Calculated properties

According to DFT (PBE), the O(C) defect in tetragonal HfC (hafnium monocarbide) (I4/mmm, tetragonal) ((001)-oriented, in-plane biaxial strain of +1%, 1 of 16 sites doped) (remark: doubtful: it includes the strain energy of another functional's geometry) has an energy of substitution of -4.16 eV.
According to PET-OMAD-S+D3(BJ) (machine-learned potential), tetragonal Cd₂SeS (P-4m2, tetragonal) has a Debye characteristic temperature from elastic data of 182.9 K.
At the DFT (PBEsol) level, the (010) surface of CaSc2ZrO6 (P21/c) (10.3 Å film) shows an ionization energy of 6.49 eV.
At the B3LYP level, a neutral O vacancy (4-fold site) in InAlO3 (P63/mmc) (40-atom cell) (remark: doubtful) shows a calculated maximum gap around the Fermi energy of 2.195 eV.
According to DFT (PBE), the Cl(P) defect in ThCr2Si2-type Co₂LaP₂ (with 25% chlorine) has a density of states within about 0.4 eV of the Fermi energy of 0.833 states/eV per atom.
At the r²SCAN+rVV10 level, the (010) surface of Ni5CuAl6 (Cmmm) (6.1 Å film) (remark: doubtful: it includes the strain energy of another functional's geometry) shows a surface energy γ of 1.98 J/m².
At the DFT (PBE) level, a sheet of Sn2Pt2Se5S3 (remark: doubtful) shows an electron affinity χ of 4.66 eV.
According to DFT (r2SCAN), the Bi(Si) defect in rhombohedral Cd₂GeSiO₆ (R3, rhombohedral) (1 out of 4) has an energy of substitution of 6.67 eV.
According to DFT (r2SCAN), TiGa3 (Pm-3m) has a lattice parameter a of 3.951 angstrom, a density of 6.923 g cm⁻³, an avg. NN distance rNN of 2.793 angstrom and a shortest nearest-neighbor distance of 2.793 angstrom.
At the DFT (PBEsol) level, trigonal In₆P₃Sb₂As (P31m, trigonal) shows a density of 5.299 g cm⁻³, an avg. NN distance rNN of 2.605 angstrom, a lattice parameter a of 7.477 angstrom, a cell parameter along the c axis of 7.120 angstrom, an average distance from As to its 4 nearest neighbors of 2.609 angstrom and an average distance from Sb to its 4 nearest neighbors of 2.772 angstrom.
According to DFT (PBE), Sn2SeS3 (R-3m) has a density of 4.506 g cm⁻³, an avg. NN distance rNN of 2.628 angstrom, a lattice parameter a of 7.612 angstrom, a cell parameter along the c axis of 18.18 angstrom, an average distance from S to its 3 nearest neighbors of 2.610 angstrom and an average distance from Se to its 3 nearest neighbors of 2.729 angstrom.
At the DFT (PBEsol) level, the tetragonal rutile vanadium dioxide (100) surface (4.5 Å thick film) shows a work function of 5.39 eV. Experimentally, VO2 (P21/c) has a work function of 4.81 eV.